First-principles data

With r²SCAN, we obtain for a gallium atom occupying an indium lattice site (GaIn) in InAgMg2Te4 (space group I-42m, tetragonal) (1 in 4) an energy of substitution of 0.21 eV. Calculations on a molybdenum atom occupying a gallium lattice site (MoGa) in Ga2Te5 (space group I4/m, tetragonal) (1 in 8) with LDA (remark: doubtful: it includes the strain energy of another functional's geometry) yield an energy of substitution of 2.93 eV. Calculations on a hafnium atom occupying a zirconium lattice site (HfZr) in CuPd2Zr (space group Pmmn, orthorhombic) (1 in 8) with r²SCAN yield an energy of substitution of -0.05 eV. With HSE, we obtain for a cobalt atom occupying a silicon lattice site (CoSi) in ordered Sn0.25Si0.25Ge0.5 (space group Amm2, orthorhombic) (1 in 8) (remark: doubtful: it includes the strain energy of another functional's geometry) an energy of substitution of 2.03 eV. Calculations on a fluorine atom occupying an oxygen lattice site (FO) (site 1 of 3) in Ga2CdO4 (space group Ama2, orthorhombic) (1 in 24) with LDA (remark: doubtful: it includes the strain energy of another functional's geometry) yield an energy of substitution of -0.32 eV. With LDA, we obtain for a germanium atom occupying a phosphorus lattice site (GeP) in GaCsP (space group Immm, orthorhombic) (1 in 10) (remark: doubtful: it includes the strain energy of another functional's geometry) an energy of substitution of 1.20 eV. With GGA-PBEsol, we obtain for Si substituting for Al in PtCu2Al (space group I-4m2) (1 in 8) an energy of substitution of 0.68 eV. Calculations on a tin atom occupying an aluminum lattice site (SnAl) in a sheet of AlCl3 (1 in 8) with LDA (remark: doubtful: it includes the strain energy of another functional's geometry) yield an energy of substitution of 3.62 eV. Calculations on a ruthenium atom occupying an iridium lattice site (RuIr) in CoIrSr2Si2 (space group P-4m2, tetragonal) (1 in 4) with MS1 (remark: doubtful: it includes the strain energy of another functional's geometry) yield an energy of substitution of 0.64 eV. Calculations on a gallium atom occupying a vanadium lattice site (Ga_{V}) in VMgO3 (space group Cmcm, orthorhombic) (1 in 6) with r2SCAN+rVV10 yield an energy of substitution of 3.06 eV. Calculations on Ru substituting for Ir in Ir4InSe8 (space group I-4m2) (1 in 8) with r²SCAN yield an energy of substitution of 0.22 eV. With TPSS, we obtain for a lead atom occupying a silicon lattice site (PbSi) in PdRuGeSi (space group Pmn21, orthorhombic) (1 in 8) (remark: doubtful: it includes the strain energy of another functional's geometry) an energy of substitution of 2.31 eV.